Simulation summary

bcc W Σ3 (111)[1-10] symmetric tilt grain boundary containing Al solute (substituting on the most open W site, one solute atom per 0.70 nm²) was studied in DFT (r2SCAN) (remark: this method missed its lab check), where its energy of the segregated solute minus that of the solute on a substitutional site in bulk W equals -0.41 eV.